C18H28Br2 (space group P-1) was studied in r2SCAN+rVV10, where its shortest C–H bond length equals 1.08 Å, its d_NN(C–C) equals 1.39 Å and its shortest C–Br bond length equals 1.90 Å.
Within r2SCAN+rVV10, Rb5OBr (space group C2/c) is found to have a density of states at the Fermi level of 0.34 per eV per atom.
InAu4Ca2Ge3 (space group P-4m2) was studied in DFT-r2SCAN, where its density of states at the Fermi level equals 0.36 per eV per atom.
Li5MnOF5 (space group P-6m2) was studied in r2SCAN+U, where its shortest Li–F bond length equals 1.95 Å and its shortest Mn–O bond length equals 1.96 Å.
NpAg2KBr8 (space group P-1) was studied in r2SCAN+rVV10, where its hole effective mass at 2° from the b axis equals 0.40 m_e, its m*_h (2° off [111]) equals 2.7 m_e and its m*_h (22° off [1−1−1]) equals 46 m_e.
RbLi2ScBr6 (space group R-3) was studied in r2SCAN+rVV10, where its energy above the convex hull equals 21 meV per atom, its cohesion energy equals 3.59 eV per atom and its mass per unit volume equals 3.28 g cm⁻³.
Pu3CaK4O8 (space group R-3m) was studied in r2SCAN+U, where its magnetic moment per atom equals 0.88 Bohr magnetons per atom.
β-CuAgPO4 was studied in r2SCAN+U, where its silver 4d occupation number per atom equals 9.9, its mean energy of the filled silver 4d states measured from the valence band edge equals -1.36 eV, its copper 3d occupation number per atom equals 9.2, its mean energy of the filled copper 3d states measured from the valence band edge equals -3.96 eV, its phosphorus 3p occupation number per atom equals 1.1 and its mean energy of the filled phosphorus 3p states measured from the valence band edge equals -6.05 eV.
PdRh2Mg3 (space group Cmmm) was studied in DFT-r2SCAN, where its free-carrier plasma energy without interband screening equals 5.82 eV, its minimum unscreened ħω_p over polarizations equals 5.59 eV, its energy of the lowest plasmon mode equals 14.99 eV, its LSPR quality factor −ε′/ε″ (λ = 633 nm) equals 0.38, its fraction of incident sunlight absorbed by an opaque specimen equals 36 % and its T_lum (film thickness 10 nm) equals 28 %.
Within r2SCAN with spin–orbit coupling, Sr2Cs3I2Cl5 (space group I4/mmm) is found to have a valence-band spin-splitting energy of 0.00 meV, a VB spin-splitting coefficient α of 0.00 eV Å, a conduction-band spin splitting of 0.00 meV and a spin-splitting coefficient α_CB of 0.00 eV Å.
manganese disulfide (MnS2) (space group P2_1/c) was studied in DFT-r2SCAN, where its energy above the convex hull equals 237 meV per atom, its cohesion energy equals 3.59 eV per atom and its mass per unit volume equals 4.87 g cm⁻³. In the lab, MnS2 (hauerite, Pa-3) shows a density of 3.46 g/cm³ (from specific gravity).
RuAcSiH (space group P4/nmm) was studied in DFT-r2SCAN, where its plasma energy ħω_p equals 2.50 eV, its root mean square (RMS) electron velocity on the Fermi surface equals 4.14 ×10⁵ m/s, its ρ_0 × λ equals 34.4 ×10⁻¹⁶ Ω m², its ω_p,min equals 2.32 eV, its largest intraband plasma frequency equals 2.84 eV and its ρ × λ (best axis) equals 28.4 ×10⁻¹⁶ Ω m².
PtCs2As (space group Amm2) was studied in r2SCAN+rVV10, where its mean atoms-in-molecules (AIM) charge on Cs equals 0.71 e, its mean atoms-in-molecules (AIM) charge on Pt equals -0.76 e and its mean atoms-in-molecules (AIM) charge on As equals -0.65 e.
Ag4Ba2Sb3As (space group P-4m2) was studied in r2SCAN+rVV10, where its stiffness matrix element C11 equals 84.7 GPa, its stiffness matrix element C12 equals 42.2 GPa, its stiffness matrix element C13 equals 55.1 GPa, its stiffness matrix element C33 equals 79.7 GPa, its stiffness matrix element C44 equals 25.9 GPa and its stiffness matrix element C66 equals 19.8 GPa.
ULaCa2O6 (space group Pc) was studied in r2SCAN+U, where its uranium 5f occupation number per atom equals 2.6, its mean energy of the filled uranium 5f states measured from the valence band edge equals -1.63 eV, its oxygen 2p occupation number per atom equals 4.9 and its mean energy of the filled oxygen 2p states measured from the valence band edge equals -2.92 eV.
Within DFT-r2SCAN, InK3F6 (space group Pn-3) is found to have a conduction-band effective mass of 0.62 m_e.